According to LAK on r2SCAN geometries, InAs:Y (F-43m, N_Y = 5.6×10²⁰ cm⁻³, 3.12% of In sites) (periodically repeated neutral impurity, at the pure host's r2SCAN+rVV10 lattice constants, SOC not included) (remark: not checked against measurements) has a scattering potential of the dopant for conduction electrons (product of cell volume and r.m.s. matrix element, wave vector change 0.90 Å⁻¹, 1.27 eV from the band edge) of 110 eV Å³.

At the LAK on r2SCAN+rVV10 geometries level, 2H-MoS2:Te (P63/mmc, [Te] = 3.7×10²⁰ cm⁻³, 1% of S sites) (non-SOC calculation, bulk layered phase, ordered array of charge-neutral dopants, undoped lattice constants from r2SCAN+rVV10) (remark: not checked against measurements) shows a scattering potential of the dopant for conduction electrons (product of cell volume and r.m.s. matrix element, wave vector change 0.79 Å⁻¹, 0.01 eV from the band edge) of 3 eV Å³.

According to LAK on r2SCAN geometries, AlAs:S (F-43m, N_S = 6.8×10²⁰ cm⁻³, 3.12% of As sites) (periodic neutral impurities, r2SCAN lattice of the undoped host, spin-orbit coupling neglected) (remark: not checked against measurements) has a scattering potential of the dopant for conduction electrons (product of cell volume and r.m.s. matrix element, wave vector change 1.11 Å⁻¹, 0.00 eV from the band edge) of 41 eV Å³.

According to LAK on r2SCAN geometries, InGaZnO4 (R3m) with Br on 1.56% of the O sites (7.7×10²⁰ cm⁻³) (crystal with Ga and Zn in separate layers, periodic array of neutral dopants, site beside 1 Ga and 3 Zn, at the undoped r2SCAN lattice, no spin-orbit coupling) (remark: not checked against measurements) has a scattering potential of the dopant for conduction electrons (product of cell volume and r.m.s. matrix element, wave vector change 0.60 Å⁻¹, 1.09 eV from the band edge) of 5 eV Å³.

At the r²SCAN level, wz-CdSe (P6_3mc) with 2.78% In substitution on the Cd sublattice, 4.9×10²⁰ cm⁻³ (periodically repeated neutral impurity, at the pure host's r2SCAN+rVV10 lattice constants, SOC not included) (remark: not checked against measurements) shows a scattering potential of the dopant for conduction electrons (product of cell volume and r.m.s. matrix element, wave vector change 0.45 Å⁻¹, 0.98 eV from the band edge) of 220 eV Å³.

At the LAK on r2SCAN geometries level, InSb:B (F-43m, N_B = 4.5×10²⁰ cm⁻³, 3.12% of In sites) (periodically repeated neutral impurity, at the pure host's r2SCAN+rVV10 lattice constants, SOC not included) (remark: not checked against measurements) shows a scattering potential of the dopant for conduction electrons (product of cell volume and r.m.s. matrix element, wave vector change 0.83 Å⁻¹, 0.74 eV from the band edge) of 250 eV Å³.

At the HSE06 on r2SCAN geometries level, InSb:Ga (F-43m, N_Ga = 4.5×10²⁰ cm⁻³, 3.12% of In sites) (periodically repeated neutral impurity, at the pure host's r2SCAN+rVV10 lattice constants, SOC not included) (remark: not checked against measurements) shows a scattering potential of the dopant for conduction electrons (product of cell volume and r.m.s. matrix element, wave vector change 0.83 Å⁻¹, 0.74 eV from the band edge) of 83 eV Å³.